DFT results

According to HSE06, the Zn_Ga defect in zinc-blende GaP (energetically preferred configuration in each charge state) (remark: not checked against measurements) has a diagonal component of the isotropic elastic dipole tensor, P11 = P22 = P33 (charge state -1, EF at VBM, positive for lattice expansion) of -0.3 eV.

At the rev-vdW-DF2 level, AlCpI2 adsorbed on Al/Rh-terminated RhAl(110) (remark: some starts fell apart, so it may be short-lived) shows a ΔE_ZPE upon adsorption of -0.03 eV, a Bader charge on the adsorbate (net) of -0.06 e, an adsorbate-induced work function change, one adsorbate per 1.01 nm² of -0.93 eV and a highest harmonic wavenumber of the adsorbate of 3087 cm-1.

At the r2SCAN+rVV10 level, a free-standing (001) film of 6 cation layers cut from tetragonal (P42/nmc) ZrO2 (indexed on a 3.6 × 3.6 × 5.2 Å cell, with 1 × (O replaced by 2 Cl) on each face per 26 Å² cell) (remark: not checked against measurements; it may have no barrier to the lower form; only metastable) shows an effective CN in cation plane 1, numbered from the surface inward and averaged over both faces of 5.8, an effective CN in cation plane 2, numbered from the surface inward and averaged over both faces of 7.0 and an effective CN in cation plane 3, numbered from the surface inward and averaged over both faces of 6.9.

According to r2SCAN+rVV10, the etch step *NH + HBr(g) → Br (on 1 Ga) + *NH-H (HBr splitting its H-Br bond) on GaN(10-10) with each surface Ga terminated by one F and each surface N by one H (lateral cell size: 0.99 nm²) has a calculated thin-slab bandgap (before the etch step, surface states included) of 2.89 eV, a calculated transition-state bandgap of the thin slab with surface states of 2.86 eV and a calculated bandgap of the thin slab with surface states in the adsorbed-product configuration of 2.89 eV.

At the r2SCAN level, an In atom (bonded to 6 O; 3.85 Å from the defect) at an O vacancy (charge 0; the missing O was bonded to 2 Ga and 1 Zn; nearest metals Ga at 1.6 Å, Ga at 1.6 Å, Zn at 2.0 Å, Zn at 3.8 Å and In at 3.8 Å) in non-crystalline InGaZnO₄ (remark: not checked against measurements; a learned potential made the glass; with the core hole its sign may differ) shows an initial-state In 1s core-level binding energy shift relative to the In average in the defect-free film of -0.17 eV and an initial-state In 1s core-level binding energy shift relative to the same atom in the defect-free structure of 0.00 eV.

At the r2SCAN on HSE06 geometries level, the Al_Hf–V_O center in ordered Hf₀.₅Zr₀.₅O₂ (Pc) (polar orthorhombic phase, Hf and Zr in alternate (001) planes, charge 0, spin 1/2, on the O site with 2 Hf and 2 Zr at a mean 2.19 Å, about C1 symmetry, nucleus: Zr with 6 O at 2.03 to 2.26 Å, 3.52 Å from the atom with the most spin) (remark: not checked against measurements) shows a CQ(⁹¹Zr) of -52.9 MHz.

According to r2SCAN+rVV10, the reaction Si (second layer) + Ge (top layer) → Si (top layer) + Ge (second layer) (direct exchange between the top two layers; the two bonded atoms swap places directly, with no adatom or vacancy to help) on Cl-passivated Ge(001)-(2×1) (2.56 nm² simulation cell) (remark: not checked against measurements) has an E_rxn of -0.38 eV.

At the ωB97M-V with measured sublimation enthalpies and rev-vdW-DF2's formation energy of the solid level, the reaction NbCl₅(g) + 9/2 SiH₃CH₃(g) → NbSi₂(s) + 5/2 SiCl₂(g) + 27/4 H₂(g) + 9/2 CH₃(g) (remark: this method missed its lab check) shows an enthalpy of reaction at 298 K of 9.49 eV.

According to RPBE//rev-vdW-DF2, cleavage of iodine from surface-bound SiBr₃I, with SiBr₃ and I both staying adsorbed, on tetragonal MoSi₂(112) terminated by silicon (remark: an adsorbate has partly split; the reactant is unbound in this method, so this means little) has an ETS − EIS, with the adsorbed reactant as initial state of 0.53 eV.

According to PBE0-D3(BJ)//ωB97X-D3(BJ), the gas-phase reaction e + WOCl₂ → WOCl + Cl⁺ + 2e (remark: not checked against measurements; a ground state's spin is unsure) has a thermochemical threshold at 0 K of 17.62 eV.

At the LDA on r2SCAN+rVV10 geometries level, an unsupported (111) nanosheet comprising 5 cationic layers of m-HfO₂ (P21/c) (H₂O adsorbed on both faces, 2 per 49 Å² on each) (remark: not checked against measurements) shows a total energy referenced to the bulk monoclinic (P21/c) crystal and isolated H₂O molecules at T = 0 K of 76.4 meV per cation.

At the HSE06-D3(BJ)//r2SCAN+rVV10 level, MoO2Br2 adsorbed on amorphous MoO₃ with 4.1 OH/nm² (model of the native oxide on Mo) (1.46 nm² periodic slab model) (remark: not checked against measurements; one patch of a glass that a learned potential made) shows a molecular adsorption energy (negative if bound) of -0.84 eV.

At the r2SCAN level, an interstitial O atom at the asymmetric 53° (12 -10 -2 3)/(-4 -6 10 13) GB in hcp Ru (MLIP stability rank 100/161 (rank 1 most stable), solute coverage 0.77 atoms/nm²) (remark: not checked against measurements) shows an E_seg relative to the most stable site in bulk Ru (negative if bound) of -0.75 eV.

According to rev-vdW-DF2//PBE0-D3(BJ), the gas-phase reaction cyclo[CH2CHCHCH2CHCHCHCH] → cyclo[CCCH2CHCHCH2CHCH] + H2 (remark: not checked against measurements) has an enthalpy of reaction at 298 K of 209.0 kJ/mol.

At the a collision-limit estimate on r2SCAN-D4//PBE0-D3(BJ) level, the gas-phase reaction Al(SiMe3)Cl2 → AlCl2 + SiMe3 (remark: not checked against measurements) shows a log10(k∞,max/s⁻¹) at 200 °C of -11.9, a log10(k∞,max/s⁻¹) at 300 °C of -6.6 and a log10(k∞,max/s⁻¹) at 400 °C of -2.9.

At the rev-vdW-DF2//r2SCAN+rVV10 level, the reaction Ca* + F* + HCl(g) → CaCl* + HF(g) at a top Ca atom (originally bonded to 7 F) on CaF₂(111) facet (in-plane supercell area: 1.52 nm2) (remark: not checked against measurements) shows a reaction energy of the ligand's uptake of -0.11 eV.